Simulation summary

PBEsol on HSE06 geometries predicts that a vacant N site in wurtzite aluminium nitride (P6_3mc, no. 186) (charge 0, spin 1/2, about Cs symmetry, nucleus: Al with 3 N at 1.89 to 1.93 Å, 3.12 Å from the atom with the most spin, mean of 3 alike) has a ²⁷Al nuclear quadrupole coupling constant (NQCC) of 7.16 MHz and a site spin magnetisation (Voronoi-cell integration) of 0.146 electrons. DD-PBE0 on HSE06 geometries gives a Ge dopant on an Al site adjacent to a vacant Al site in alpha-aluminum(III) oxide (R-3c, no. 167) (charge 0, spin 1, about C1 symmetry, nucleus: Al with 6 O at 1.84 to 1.99 Å, 1.87 Å from the atom with the most spin, mean of 2 alike) (remark: the ground state is unsure) a ²⁷Al nuclear quadrupole coupling constant (NQCC) of -2.05 MHz and a site spin magnetisation (Voronoi-cell integration) of -0.004 electrons.